Relaxed structures from a DFT study of an adatom of Al on free-standing monolayer arsenene (buckled honeycomb)

They can include metastable forms and reference structures, such as a clean host or a free molecule. Learned potentials proposed many of the starting structures, and made any amorphous part.

A slab (AlAs72, charge -2, net moment 1 μB), relaxed in r2SCAN+rVV10:
73
Lattice="21.371 0 0 -10.6855 18.5078 0 0 0 17" pbc="T T F"
As 5 15.207 6.576
As -3.557 12.313 6.833
As 0.049 12.328 6.809
As -1.78 15.428 6.82
As 7.125 0.003 6.911
As -1.771 9.211 6.895
As 1.805 9.209 6.905
As 16.032 9.201 6.924
As 3.641 12.329 6.9
As 14.217 12.333 6.943
As -5.385 15.426 6.895
As 1.823 15.455 6.858
As 0.029 18.494 6.92
As 5.348 3.07 7
As 8.91 3.088 6.963
As 12.494 3.054 7.042
As -0.008 6.111 7.022
As 14.264 6.134 7.026
As 3.571 6.15 7.005
As 7.139 6.164 6.99
As 10.688 6.164 6.997
As 5.354 9.253 6.974
As 8.899 9.26 7.033
As 12.45 9.255 6.976
As 14.273 0.001 7.054
As 1.766 3.049 7.098
As 17.814 6.127 7.064
As 7.201 12.382 7.068
As 10.672 12.397 7.131
As 12.436 15.436 7.14
As -7.147 18.494 7.058
As 16.087 3.089 7.168
As 19.578 3.094 7.189
As -10.58 18.353 7.185
As 8.863 15.514 7.514
As 7.082 18.326 7.456
As -3.546 10.277 8.233
As 0.022 10.296 8.214
As -5.309 13.351 8.229
As -1.75 13.355 8.157
As 1.814 13.37 8.185
As 5.325 13.473 8.239
As -3.546 16.414 8.216
As -0.057 16.426 8.246
As 3.633 16.35 8.224
As 8.916 0.994 8.281
As 7.14 4.096 8.347
As 1.777 7.213 8.333
As 5.357 7.21 8.346
As 3.53 10.229 8.31
As 14.266 10.277 8.294
As 5.41 1.008 8.352
As 12.438 0.97 8.371
As 3.588 4.106 8.387
As 10.683 4.1 8.355
As 14.242 4.114 8.435
As -1.76 7.226 8.356
As 8.911 7.187 8.371
As 12.469 7.209 8.351
As 16.032 7.213 8.369
As 7.102 10.286 8.378
As 10.711 10.271 8.397
As 12.542 13.312 8.447
As -7.064 16.421 8.391
As 1.823 1.008 8.491
As 19.638 1.03 8.543
As 0.023 4.127 8.476
As 15.963 1.045 8.598
As 17.83 4.132 8.554
As 8.907 13.304 8.599
As 10.807 16.427 8.695
As 7.215 16.514 9.078
Al 17.989 0.215 10.424

A slab (AlAs72, charge -2, net moment 1 μB), relaxed in r2SCAN+rVV10:
73
Lattice="21.371 0 0 -10.6855 18.5078 0 0 0 17" pbc="T T F"
As 3.383 18.451 6.629
As 1.622 15.314 6.655
As 5.244 15.298 6.673
As 10.713 0.077 7.004
As -0.041 12.218 7.011
As 3.656 12.308 7.021
As -1.89 15.421 7
As 7.083 0.02 7.291
As 8.935 3.099 7.347
As 1.796 9.191 7.31
As -3.636 12.277 7.333
As 5.387 9.252 7.362
As 12.634 3.138 7.489
As 7.169 6.182 7.482
As -1.829 9.122 7.495
As 7.268 12.437 7.514
As -5.465 15.419 7.484
As 5.327 3.091 7.563
As 3.573 6.132 7.572
As 10.753 6.166 7.585
As 8.949 9.292 7.593
As 12.479 9.241 7.717
As 16.018 9.17 7.701
As 14.185 12.341 7.7
As 3.514 0.01 7.773
As 0.004 6.104 7.784
As 14.351 6.091 7.846
As 10.687 12.436 7.856
As 3.461 16.388 7.895
As 1.745 3.048 8.039
As 17.84 5.998 8.047
As 12.352 15.506 8.048
As 1.767 13.39 8.199
As 0.026 16.41 8.187
As 6.06 17.845 8.189
As 12.629 0.826 8.379
As 16.18 2.837 8.407
As -1.713 13.393 8.412
As 5.263 13.591 8.407
As 8.798 15.641 8.43
As 21.323 0.055 8.605
As 8.964 0.955 8.564
As 19.633 2.988 8.603
As 0.022 10.327 8.597
As 3.548 10.359 8.58
As -3.498 16.425 8.581
As 10.715 4.008 8.802
As 7.211 4.096 8.808
As 5.388 7.256 8.817
As 7.065 10.335 8.819
As -5.259 13.369 8.846
As 5.478 1.005 8.877
As 8.918 7.188 8.903
As 1.847 7.305 8.892
As -3.503 10.328 8.851
As 3.69 4.168 9.07
As 12.466 7.158 9.06
As -1.713 7.269 9.125
As 10.672 10.269 9.067
As 14.27 10.275 9.062
As -7.007 16.45 9.115
As 14.163 4.037 9.224
As 16.049 7.223 9.234
As 8.823 13.296 9.246
As 12.52 13.343 9.236
As 2.043 1.032 9.46
As 0.15 4.311 9.464
As 17.789 4.182 9.746
As 10.769 16.373 9.756
As 15.867 0.957 9.981
As 7.019 16.311 10.005
Al 18.155 0.177 10.091
As 20.215 1.372 10.371

A slab (AlAs72, charge -2, net moment 1 μB), relaxed in r2SCAN+rVV10:
73
Lattice="21.371 0 0 -10.6855 18.5078 0 0 0 17" pbc="T T F"
As -6.778 18.321 6.573
As -3.577 12.337 6.797
As 0.015 12.353 6.81
As -5.406 15.448 6.844
As -1.806 15.469 6.775
As 10.709 0.043 6.867
As 7.083 0.072 6.872
As -1.767 9.215 6.876
As 1.798 9.229 6.938
As 16.017 9.255 6.897
As -7.137 12.372 6.918
As 3.605 12.365 6.924
As 1.811 15.449 6.868
As 14.301 0.019 6.998
As 8.892 3.098 6.953
As 12.474 3.104 6.978
As -3.543 6.156 7.04
As 7.114 6.164 7.038
As 10.675 6.189 6.982
As 14.252 6.183 6.985
As 5.347 9.239 6.99
As 8.901 9.261 7.012
As 12.452 9.259 6.964
As 7.142 12.368 7.045
As 5.26 3.131 7.063
As 16.063 3.088 7.078
As 0.002 6.134 7.13
As 3.515 6.127 7.136
As 10.691 12.378 7.058
As 5.375 15.444 7.063
As 12.442 15.447 7.066
As -1.701 3.253 7.171
As 8.864 15.467 7.182
As 7.121 18.488 7.187
As 0.17 0.051 7.465
As 1.72 3.002 7.511
As -1.793 13.401 8.127
As 5.26 0.958 8.227
As -3.541 10.316 8.195
As -0.012 10.32 8.213
As -5.295 13.332 8.231
As 1.766 13.385 8.214
As -3.585 16.479 8.158
As -0.03 16.464 8.177
As -7.075 16.567 8.224
As 8.964 1.024 8.276
As 12.448 1.016 8.3
As 10.664 4.114 8.325
As 12.469 7.217 8.339
As 16.009 7.265 8.336
As 3.547 10.301 8.298
As 14.269 10.31 8.276
As 3.515 16.456 8.337
As 7.13 4.087 8.371
As 14.235 4.136 8.365
As 5.334 7.222 8.407
As 8.907 7.204 8.376
As -1.79 7.265 8.374
As 1.782 7.29 8.444
As 7.106 10.275 8.37
As 10.695 10.284 8.367
As 5.317 13.362 8.376
As 12.528 13.371 8.381
As 15.996 1.041 8.459
As 19.556 1.074 8.545
As 17.8 4.161 8.472
As 8.901 13.36 8.454
As 3.61 4.143 8.599
As 10.696 16.388 8.616
As 7.085 16.46 8.56
As -0.046 4.229 8.687
As 1.68 1.074 9.079
Al 21.09 0.06 10.427

A slab (AlAs72, charge -2, net moment 1 μB), relaxed in r2SCAN+rVV10:
73
Lattice="21.371 0 0 -10.6855 18.5078 0 0 0 17" pbc="T T F"
As 7.181 0.018 6.73
As -5.363 15.367 6.785
As -1.738 15.354 6.783
As 10.777 0.009 6.886
As 8.913 3.114 6.92
As -3.546 12.267 6.934
As -7.022 18.457 6.894
As 5.29 3.105 7.043
As 7.079 6.204 7.128
As 10.701 6.193 7.124
As 0.07 12.248 7.12
As 14.18 12.32 7.083
As 12.533 3.128 7.198
As 16.011 9.215 7.2
As 12.43 9.276 7.221
As 1.895 15.393 7.157
As -1.78 9.131 7.324
As 5.321 9.272 7.34
As 8.878 9.302 7.267
As 12.332 15.441 7.294
As 14.323 0.015 7.425
As 3.477 6.137 7.36
As 14.252 6.137 7.359
As 1.777 9.152 7.395
As 3.604 12.316 7.379
As 10.639 12.384 7.391
As 7.129 12.415 7.519
As 0.038 0.019 7.636
As 1.686 3.08 7.588
As -0.08 6.077 7.577
As 17.795 6.095 7.645
As 5.453 15.475 7.706
As 8.822 15.518 7.823
As 16.092 3.062 7.89
As -3.543 16.422 8.067
As 5.468 0.941 8.216
As 8.922 0.986 8.167
As -0.045 16.454 8.241
As -5.276 13.392 8.257
As -1.814 13.391 8.272
As -7.007 16.44 8.292
As 17.856 0.054 8.406
As 19.361 2.948 8.428
As 7.143 4.057 8.353
As 10.638 4.102 8.417
As 12.352 1.003 8.487
As 8.884 7.169 8.505
As 14.248 10.324 8.516
As -3.595 10.351 8.496
As 2.12 0.879 8.632
As 5.356 7.16 8.618
As 12.406 7.194 8.586
As -0.03 10.29 8.627
As 1.722 13.367 8.567
As 12.55 13.359 8.606
As 3.652 4.061 8.673
As 15.961 7.3 8.741
As 7.123 10.237 8.724
As 3.547 10.26 8.739
As 10.685 10.264 8.65
As 14.062 4.166 8.822
As 1.75 7.115 8.822
As 3.426 16.464 8.767
As -1.784 7.237 8.894
As 5.304 13.324 8.893
As 8.928 13.326 8.941
As 10.831 16.463 8.962
As 15.73 0.991 9.209
As 0.198 3.844 9.404
As 17.598 4.346 9.389
As 7.066 16.272 9.392
Al -0.25 1.313 9.765
As 18.737 1.352 10.27

A slab (AlAs72, charge +1), relaxed in HSE06:
73
Lattice="21.3954 0 0 -10.6977 18.5289 0 0 0 17" pbc="T T F"
As -10.697 18.524 6.692
As -8.747 15.268 7.359
As -6.901 18.467 7.356
As 5.37 3.113 7.634
As 1.642 3.341 7.587
As 10.685 12.32 7.645
As 8.623 15.433 7.595
As 7.115 6.206 7.834
As 8.88 9.264 7.839
As -7.073 12.288 7.82
As -5.237 15.374 7.757
As -3.481 18.506 7.814
As 8.945 3.087 7.916
As 3.516 6.245 7.874
As 12.495 9.238 7.923
As 7.046 12.36 7.883
As 10.707 6.17 7.977
As 5.3 9.292 7.952
As -5.335 9.238 8.112
As 1.74 9.288 8.106
As -3.521 12.317 8.063
As 3.524 12.377 8.111
As -1.73 15.417 8.064
As 0.031 18.526 8.112
As 1.747 0.962 8.183
As 12.5 3.091 8.205
As -0.08 6.187 8.167
As 14.268 6.156 8.205
As -1.787 9.246 8.213
As 0.002 12.351 8.181
As 1.797 15.451 8.219
As 5.298 15.503 8.176
As 10.737 16.532 8.188
As 14.243 0.026 8.311
As 17.794 6.179 8.304
As 16.036 3.091 8.476
As 17.84 0.141 8.56
As 19.493 3.005 8.555
As -7.17 16.491 8.827
As 5.308 1.03 8.974
As 3.544 4.049 9.021
As 8.962 13.433 9.031
As 12.459 13.416 8.982
Al 21.038 0.205 9.142
As 7.059 4.111 9.145
As 8.871 7.228 9.246
As 10.666 10.357 9.154
As -5.395 13.411 9.25
As -3.615 16.495 9.247
As 8.848 1.052 9.318
As 5.343 7.186 9.251
As 7.144 10.304 9.256
As 14.211 10.338 9.324
As 0.15 4.073 9.449
As 10.612 4.151 9.4
As 1.814 7.185 9.408
As 12.408 7.259 9.403
As 3.581 10.282 9.426
As 5.381 13.363 9.417
As -3.601 10.315 9.509
As -1.814 13.399 9.489
As 7.244 16.361 9.458
As -0.039 16.488 9.512
As 12.399 1.046 9.591
As -1.789 7.217 9.628
As 15.991 7.265 9.589
As 0.006 10.294 9.552
As 1.783 13.374 9.557
As 3.551 16.468 9.636
As 14.167 4.172 9.681
As 15.913 1.013 9.832
As 17.776 4.241 9.827
As 19.247 1.24 10.308

A slab (AlAs72, charge +1), relaxed in HSE06:
73
Lattice="21.3954 0 0 -10.6977 18.5289 0 0 0 17" pbc="T T F"
As -10.69 18.526 6.689
As -8.738 15.268 7.337
As -6.891 18.466 7.337
As 5.381 3.111 7.627
As 1.655 3.336 7.587
As 10.696 12.317 7.624
As 8.635 15.43 7.586
As -5.225 15.37 7.716
As 7.129 6.202 7.833
As 8.893 9.257 7.831
As -7.061 12.281 7.784
As -3.467 18.506 7.783
As 8.957 3.085 7.903
As 3.53 6.239 7.874
As 12.507 9.231 7.902
As 5.315 9.284 7.946
As 7.06 12.353 7.871
As 10.72 6.165 7.97
As -3.505 12.308 8.022
As -1.714 15.412 8.02
As -5.32 9.228 8.086
As 1.756 9.28 8.095
As 0.019 12.342 8.149
As 3.54 12.37 8.092
As 0.048 18.525 8.084
As 1.76 0.956 8.178
As 12.515 3.088 8.194
As 14.282 6.149 8.194
As -0.065 6.18 8.164
As -1.771 9.236 8.193
As 1.815 15.446 8.19
As 5.314 15.498 8.162
As 10.749 16.528 8.179
As 14.261 0.023 8.296
As 17.81 6.17 8.297
As 16.051 3.087 8.471
As 17.856 0.138 8.557
As 19.507 2.999 8.558
As -7.152 16.484 8.8
As 5.325 1.021 8.954
As 3.558 4.042 9.021
As 8.976 13.428 9.018
As 12.477 13.411 8.954
Al 21.051 0.2 9.141
As 7.073 4.104 9.139
As 10.682 10.355 9.137
As 8.887 7.224 9.242
As 7.158 10.3 9.248
As -5.378 13.405 9.207
As -3.599 16.486 9.206
As 8.863 1.042 9.293
As 5.358 7.181 9.251
As 14.227 10.334 9.294
As 10.626 4.143 9.39
As 1.828 7.182 9.405
As 12.423 7.257 9.39
As 3.595 10.28 9.415
As -1.802 13.395 9.446
As 5.394 13.357 9.402
As 7.256 16.355 9.45
As 0.164 4.068 9.451
As -3.588 10.314 9.478
As 0.018 10.293 9.531
As 1.794 13.37 9.529
As -0.027 16.481 9.475
As 12.411 1.038 9.573
As -1.776 7.215 9.619
As 16.005 7.263 9.574
As 3.562 16.461 9.617
As 14.18 4.167 9.672
As 15.925 1.008 9.825
As 17.788 4.236 9.826
As 19.26 1.233 10.311

A slab (AlAs72, net moment 1 μB), relaxed in HSE06:
73
Lattice="21.3954 0 0 -10.6977 18.5289 0 0 0 17" pbc="T T F"
As 7.236 0.003 6.832
As -6.967 18.436 6.789
As -5.322 15.345 6.904
As 5.294 3.131 7.015
As -1.709 15.387 7.002
As 10.78 0.016 7.11
As 8.942 3.126 7.066
As 7.107 6.228 7.207
As -3.536 12.271 7.158
As 14.241 12.316 7.186
As 12.396 15.404 7.204
As 3.515 6.199 7.334
As 10.705 6.209 7.3
As 12.462 9.265 7.348
As 0.042 12.303 7.278
As 1.866 15.432 7.318
As -10.631 18.499 7.254
As 12.533 3.117 7.42
As 1.778 9.247 7.431
As 16.041 9.228 7.397
As 5.34 9.304 7.39
As 8.891 9.302 7.354
As 3.596 12.356 7.433
As 10.658 12.382 7.38
As 1.612 3.162 7.479
As -0.079 6.271 7.515
As -1.791 9.198 7.463
As 7.133 12.41 7.527
As 14.286 0.034 7.562
As 14.279 6.16 7.565
As 5.402 15.499 7.701
As 8.822 15.536 7.695
As 17.795 6.123 7.792
As 16.082 3.099 8.006
As 5.44 0.962 8.202
As -3.556 16.479 8.219
As 17.829 0.053 8.336
As 2.111 0.899 8.302
As 8.896 1.005 8.34
As -7.032 16.465 8.275
As 19.394 2.988 8.438
As 7.101 4.073 8.42
As -5.316 13.407 8.428
As -1.797 13.414 8.49
As -0.049 16.48 8.47
As 3.624 4.077 8.595
As 10.607 4.113 8.603
As 8.878 7.19 8.639
As 12.547 13.39 8.617
As 12.355 1.017 8.71
As 5.353 7.185 8.662
As 10.691 10.305 8.718
As 14.25 10.348 8.666
As -3.589 10.356 8.707
As 1.747 13.386 8.701
As 10.835 16.524 8.748
As 1.783 7.185 8.802
As 12.41 7.241 8.762
As -0.007 10.318 8.754
As 3.564 10.294 8.788
As 7.133 10.28 8.786
As 15.977 7.313 8.945
As 5.312 13.348 8.911
As 8.967 13.372 8.889
As 3.465 16.475 8.886
As 14.104 4.168 9.02
As -1.755 7.254 8.991
As 15.761 0.988 9.287
As 7.097 16.315 9.309
Al -0.347 1.072 9.377
As 0.228 3.473 9.505
As 17.645 4.344 9.502
As 18.823 1.267 10.212

A slab (AlAs72, net moment 1 μB), relaxed in HSE06:
73
Lattice="21.3954 0 0 -10.6977 18.5289 0 0 0 17" pbc="T T F"
As 10.67 18.302 6.628
As -6.743 18.251 7.51
As -8.704 15.159 7.699
As 1.82 1.002 7.788
As 1.576 3.691 7.858
As 8.658 15.322 7.929
As 5.353 3.116 7.992
As 10.711 12.245 8.186
As -5.214 15.289 8.29
As 10.769 16.522 8.334
As -3.45 18.482 8.259
As 8.952 3.075 8.427
As 7.113 6.2 8.388
As 3.521 6.284 8.405
As 7.074 12.318 8.398
As 8.894 9.23 8.453
As 5.315 9.287 8.535
As -7.043 12.247 8.461
As 10.726 6.163 8.587
As 12.52 9.21 8.595
As -1.728 15.395 8.629
As 5.318 15.476 8.564
As 0.047 18.516 8.62
As 14.27 0.024 8.725
As 17.902 0.126 8.741
As 12.506 3.094 8.735
As -0.101 6.264 8.745
As 1.742 9.297 8.732
As -3.522 12.294 8.745
As 3.534 12.362 8.662
As 1.803 15.437 8.726
As 19.511 3.096 8.833
As 14.283 6.166 8.841
As -5.322 9.242 8.841
As 0.004 12.344 8.811
As 16.057 3.116 8.908
As -3.587 6.232 8.927
As -1.798 9.271 8.909
Al -0.078 0.296 9.092
As -7.193 16.489 9.147
As 5.219 0.968 9.23
As 3.489 4.016 9.372
As 8.985 13.434 9.497
As 12.45 13.451 9.468
As 7.001 4.046 9.602
As 7.309 16.388 9.733
As -3.633 16.51 9.746
As 8.846 1.032 9.808
As 0.154 4.078 9.83
As 5.356 7.182 9.817
As 8.859 7.182 9.84
As 7.151 10.306 9.832
As 10.667 10.343 9.767
As -5.391 13.417 9.885
As 5.419 13.392 9.891
As 10.605 4.11 9.951
As 1.834 7.17 9.987
As 3.608 10.292 10.011
As 14.2 10.34 10.014
As -0.013 16.492 10.033
As 12.454 1.019 10.071
As 12.409 7.221 10.055
As -1.799 13.422 10.114
As 1.822 13.396 10.115
As 3.614 16.475 10.056
As 16.046 0.972 10.154
As 14.206 4.113 10.216
As -3.587 10.33 10.231
As 0.032 10.306 10.207
As 17.832 4.173 10.278
As -1.789 7.238 10.289
As 16.001 7.233 10.266
As 19.463 1.155 10.372

A slab (AlAs72, net moment 1 μB), relaxed in HSE06:
73
Lattice="21.3954 0 0 -10.6977 18.5289 0 0 0 17" pbc="T T F"
As -6.951 18.462 6.836
As -0.01 0.017 7.037
As -3.477 18.527 6.999
As 5.321 3.137 7.103
As -5.304 15.356 7.055
As 8.947 3.115 7.203
As -1.713 15.386 7.213
As 12.465 15.387 7.192
As 10.769 0.002 7.291
As 7.11 6.225 7.316
As -3.526 12.274 7.342
As 14.26 12.315 7.296
As 1.639 3.213 7.417
As 10.706 6.201 7.4
As 8.886 9.299 7.432
As 12.471 9.263 7.434
As 10.666 12.379 7.408
As 12.526 3.105 7.537
As 3.508 6.21 7.469
As 16.048 9.225 7.519
As 5.326 9.292 7.514
As 0.035 12.3 7.494
As 1.849 15.425 7.518
As 14.274 6.156 7.641
As -1.768 9.182 7.649
As 1.755 9.224 7.619
As 3.572 12.349 7.601
As 7.106 12.396 7.588
As 8.748 15.507 7.605
As 14.278 0.021 7.701
As -0.081 6.08 7.833
As 17.808 6.149 7.842
As 5.366 15.5 7.793
As 16.068 3.082 8.014
As 17.857 0.114 8.318
As 1.942 0.922 8.277
As 5.396 0.982 8.314
As -7.052 16.511 8.349
As 19.478 2.95 8.357
As -3.572 16.49 8.405
As 8.886 1.013 8.504
As 7.104 4.077 8.537
As 10.775 16.56 8.526
As -5.332 13.41 8.581
As 3.613 4.045 8.654
As 10.613 4.118 8.725
As 8.885 7.198 8.736
As -1.807 13.413 8.701
As 12.528 13.408 8.67
As -0.055 16.485 8.677
As 5.366 7.174 8.788
As 10.689 10.32 8.779
As 14.243 10.344 8.775
As 12.362 1.025 8.862
As 12.415 7.239 8.851
As -3.59 10.329 8.862
As 3.567 10.27 8.943
As 7.14 10.283 8.874
As 1.749 13.382 8.905
As 8.963 13.397 8.887
As 1.816 7.168 9
As 15.976 7.283 9.032
As -0.008 10.311 8.963
As 5.333 13.353 9.021
As 3.478 16.478 9.047
As 14.13 4.161 9.096
As 0.153 4.031 9.241
As -1.81 7.235 9.171
As 7.14 16.364 9.292
As 15.815 1.008 9.357
As 17.71 4.276 9.448
Al 21.123 0.453 9.476
As 18.957 1.315 10.164

A slab (AlAs72, charge -1), relaxed in HSE06:
73
Lattice="21.3954 0 0 -10.6977 18.5289 0 0 0 17" pbc="T T F"
As 7.189 0.016 6.737
As -5.371 15.388 6.807
As -1.721 15.386 6.81
As 10.772 0.023 6.909
As 8.909 3.137 6.937
As -7.044 18.489 6.919
As 5.246 3.116 7.047
As -3.556 12.279 6.968
As 7.087 6.23 7.133
As 0.045 12.261 7.075
As 14.227 12.325 7.077
As 1.874 15.423 7.124
As 12.534 3.125 7.225
As 10.693 6.219 7.154
As -0.049 6.313 7.177
As 16.052 9.234 7.214
As 12.447 9.277 7.213
As 3.512 6.155 7.29
As -1.809 9.138 7.279
As 1.807 9.187 7.289
As 5.333 9.301 7.289
As 8.889 9.309 7.263
As 3.622 12.363 7.279
As 10.654 12.395 7.344
As 12.383 15.424 7.261
As 14.307 0.031 7.395
As 14.286 6.171 7.383
As 7.142 12.412 7.454
As -10.592 18.501 7.535
As 17.808 6.082 7.621
As 5.441 15.528 7.604
As 1.562 3.149 7.697
As 8.852 15.542 7.739
As 16.106 3.088 7.881
As -3.541 16.466 8.079
As 5.475 0.953 8.222
As 8.911 1.001 8.182
As 17.855 0.078 8.336
As -5.3 13.408 8.278
As -1.787 13.396 8.278
As -7.012 16.454 8.299
As -0.045 16.48 8.258
As 7.112 4.082 8.354
As 10.618 4.109 8.433
As 12.356 1.019 8.503
As 19.437 3.038 8.512
As 8.887 7.188 8.528
As -0.016 10.271 8.549
As 14.271 10.324 8.512
As -3.596 10.377 8.522
As 1.733 13.374 8.5
As 2.146 0.9 8.587
As 1.705 7.14 8.642
As 5.34 7.197 8.586
As 12.421 7.235 8.598
As 10.697 10.286 8.627
As 12.569 13.353 8.578
As 3.635 4.108 8.661
As -1.691 7.189 8.75
As 16 7.313 8.75
As 3.562 10.325 8.655
As 7.118 10.269 8.691
As 3.447 16.476 8.714
As 14.103 4.173 8.828
As 5.295 13.365 8.789
As 8.949 13.343 8.866
As 10.848 16.446 8.895
As 15.727 0.99 9.166
As 7.07 16.333 9.284
As 17.592 4.389 9.404
Al -0.407 1.139 9.595
As 0.195 3.511 9.711
As 18.709 1.32 10.263

A slab (AlAs72, charge -1), relaxed in HSE06:
73
Lattice="21.3954 0 0 -10.6977 18.5289 0 0 0 17" pbc="T T F"
As 7.183 0.026 6.732
As -5.376 15.4 6.805
As -1.723 15.392 6.774
As 10.773 0.03 6.867
As 8.907 3.146 6.927
As -3.557 12.285 6.938
As 0.05 12.263 7.04
As -7.047 18.503 6.965
As 5.246 3.121 7.079
As 7.088 6.235 7.146
As 10.692 6.228 7.144
As 14.225 12.334 7.068
As 1.882 15.426 7.079
As 12.537 3.135 7.19
As -0.046 6.29 7.201
As 16.051 9.239 7.192
As 12.447 9.286 7.205
As 14.316 0.037 7.349
As 3.515 6.152 7.317
As -1.805 9.14 7.26
As 1.811 9.184 7.282
As 5.337 9.301 7.294
As 8.891 9.315 7.267
As 3.629 12.363 7.258
As 12.385 15.436 7.288
As 14.288 6.18 7.36
As 10.657 12.403 7.35
As 7.148 12.415 7.452
As 17.813 6.089 7.61
As 5.452 15.531 7.582
As -10.575 18.506 7.6
As 1.574 3.142 7.752
As 8.864 15.548 7.752
As 16.116 3.097 7.854
As -3.532 16.468 8.063
As 5.492 0.956 8.247
As 8.924 1.003 8.161
As -1.782 13.402 8.241
As -0.038 16.485 8.213
As 17.863 0.086 8.329
As -5.293 13.41 8.262
As -7.002 16.454 8.323
As 7.125 4.086 8.367
As 10.627 4.112 8.414
As 12.363 1.022 8.456
As 19.446 3.049 8.527
As 8.894 7.193 8.532
As -0.015 10.282 8.526
As 14.276 10.33 8.498
As -3.591 10.384 8.494
As 1.735 13.383 8.463
As 5.344 7.205 8.603
As 12.426 7.239 8.583
As 3.559 10.332 8.646
As 10.702 10.29 8.628
As 12.575 13.354 8.585
As 2.161 0.9 8.659
As 3.646 4.115 8.702
As 1.703 7.148 8.656
As -1.694 7.2 8.748
As 16 7.32 8.731
As 7.12 10.276 8.695
As 3.449 16.485 8.671
As 14.107 4.176 8.797
As 5.293 13.372 8.774
As 8.949 13.346 8.872
As 10.85 16.437 8.936
As 15.724 0.996 9.13
As 7.064 16.341 9.277
As 17.587 4.396 9.392
Al -0.422 1.153 9.647
As 0.19 3.522 9.754
As 18.681 1.332 10.268

A slab (AlAs72, charge -2, net moment 1 μB), relaxed in HSE06:
73
Lattice="21.3954 0 0 -10.6977 18.5289 0 0 0 17" pbc="T T F"
As -1.729 15.411 6.648
As 7.134 0.05 6.698
As -3.565 12.305 6.735
As -5.418 15.442 6.712
As 10.757 0.037 6.779
As 8.876 3.15 6.901
As 16.045 9.238 6.936
As 0.068 12.261 6.9
As 14.196 12.353 6.916
As 1.899 15.43 6.998
As 3.558 0.026 7.063
As 12.529 3.124 7.072
As 10.675 6.218 7.059
As 0.015 6.315 7.084
As -1.781 9.125 7.055
As 12.429 9.281 7.056
As 5.206 3.125 7.178
As 7.072 6.223 7.168
As 14.292 6.155 7.161
As 1.838 9.162 7.224
As 8.882 9.31 7.232
As 3.651 12.369 7.212
As 14.329 0.027 7.272
As 5.339 9.29 7.292
As 10.641 12.412 7.319
As 12.35 15.468 7.301
As 3.516 6.107 7.388
As 17.843 6.051 7.381
As 7.158 12.422 7.458
As 5.492 15.55 7.59
As 16.15 3.063 7.709
As 8.902 15.562 7.855
As 0.064 0.039 7.996
As 1.558 3.085 8.021
As -3.541 16.457 7.965
As 8.915 0.992 8.1
As -5.298 13.402 8.092
As -1.794 13.39 8.07
As -0.044 16.481 8.105
As -3.602 10.372 8.247
As 5.477 0.934 8.284
As 10.648 4.106 8.333
As 14.302 10.313 8.292
As -7.005 16.441 8.309
As 17.906 0.099 8.412
As 12.369 1.021 8.353
As 7.134 4.08 8.396
As 12.466 7.229 8.426
As -0.038 10.275 8.376
As 1.72 13.379 8.364
As 8.917 7.189 8.495
As 16.037 7.309 8.473
As 10.732 10.273 8.546
As 12.594 13.341 8.507
As 19.519 2.942 8.645
As 14.148 4.171 8.629
As -1.707 7.193 8.552
As 1.675 7.159 8.634
As 5.346 7.212 8.63
As 3.556 10.351 8.609
As 3.445 16.492 8.611
As 7.126 10.27 8.679
As 3.656 4.122 8.848
As 5.288 13.383 8.755
As 2.183 0.865 8.918
As 8.961 13.322 8.892
As 15.727 1.02 9.064
As 10.895 16.381 9.092
As 17.597 4.41 9.211
As 7.056 16.339 9.339
As 0.12 3.465 9.988
Al -0.369 0.975 10.281
As 18.582 1.414 10.352

A slab (AlAs72, charge -2, net moment 1 μB), relaxed in HSE06:
73
Lattice="21.3954 0 0 -10.6977 18.5289 0 0 0 17" pbc="T T F"
As 4.974 15.205 6.509
As 0.045 12.339 6.819
As -1.795 15.444 6.839
As 1.817 15.475 6.844
As 7.129 0.003 6.946
As -1.783 9.22 6.93
As 1.801 9.212 6.918
As -3.566 12.325 6.877
As 3.643 12.337 6.887
As 0.02 18.517 6.924
As 14.282 0.013 7.03
As 5.354 3.072 7.04
As 8.913 3.094 6.991
As 12.499 3.061 7.044
As 3.575 6.155 7.041
As 7.149 6.175 7.034
As 10.695 6.177 7.035
As 16.049 9.211 6.978
As 5.362 9.262 6.995
As 12.466 9.273 7.028
As 14.236 12.345 7
As -5.396 15.446 6.96
As 1.774 3.046 7.138
As -0.009 6.116 7.052
As 17.829 6.144 7.093
As 14.278 6.154 7.052
As 8.908 9.271 7.076
As 7.218 12.395 7.076
As -7.161 18.505 7.124
As -1.788 3.101 7.171
As 16.106 3.078 7.153
As 10.694 12.41 7.176
As 12.463 15.46 7.216
As -10.562 18.351 7.213
As 7.079 18.335 7.402
As 8.884 15.544 7.548
As 0.026 10.311 8.225
As -1.745 13.371 8.174
As 1.824 13.39 8.17
As 5.326 13.508 8.203
As -0.052 16.443 8.239
As 3.648 16.365 8.175
As 8.929 0.996 8.296
As 3.527 10.248 8.308
As -3.548 10.289 8.274
As 14.28 10.292 8.346
As -5.311 13.364 8.279
As -3.543 16.434 8.25
As 5.424 1.016 8.392
As 12.453 0.971 8.36
As 3.592 4.111 8.422
As 7.147 4.098 8.379
As 10.696 4.102 8.371
As 14.26 4.108 8.425
As -1.768 7.228 8.382
As 1.777 7.22 8.354
As 5.361 7.225 8.374
As 8.918 7.198 8.41
As 12.485 7.21 8.383
As 16.047 7.216 8.405
As 7.102 10.307 8.398
As 10.718 10.291 8.438
As 1.82 1.009 8.538
As 19.633 1.019 8.481
As 0.013 4.122 8.49
As 17.854 4.113 8.542
As 12.559 13.313 8.501
As -7.068 16.441 8.464
As 15.982 1.039 8.551
As 8.909 13.323 8.618
As 10.818 16.448 8.746
As 7.234 16.559 9.067
Al 18.084 0.22 10.491
